ZrW2 (I41/amd), W_Zr[0], in-plane strain: -2.4% biaxial, plane: (001), cell size: 24 atoms, μ_W at the W-rich limit / PET-OMat-S (machine-learned potential) / defect formation enthalpy ΔH_f: 1.02 eV
GaAlBAs3 (P3m1) / PBE / volume per atom: 20.3 Å3/atom